DFT results

[PBEsol] AlB2-type magnesium diboride, +1.5% shear deformation between [1-100] and [11-20]: average DOS within approximately ±0.2 eV of the Fermi level = 0.233 states/eV per atom, average vF = 8.415 10⁵ m/s, strain energy = 1.194 meV per atom, tangential stress = 2.735 GPa